Simulation summary

| Crystal | Space group | Case | Method | Net spin moment of the cell [μB] | Largest spin moment on one atom [μB] |
|---|---|---|---|---|---|
| tantalum pentoxide (Ta₂O₅) | Pbam, orthorhombic | substitutional Zr on the Ta site, 1-in-8 replacement | DFT (r2SCAN) | 1.001 | 0.181 |